Simulation summary

compound & case & theory & remark & total energy change on polarization reversal with the dopant configuration frozen [meV per formula unit] & half of the polarisation reversal 2P_s along the c-axis [μC cm⁻²] \\
\hline
polar Pca2₁ HfO$_{2}$ containing Be on 3.12% of cation sites together with compensating O-site vacancies on 1.56% of O sites & (111) layer under equibiaxial strain of +2%, one Hf$_{31}$BeO$_{63}$ special quasi-random cell, domain-wall-free switching with interchange of spacer and polar sublayers & LDA & not checked against measurements & -1.8 & 44.7 \\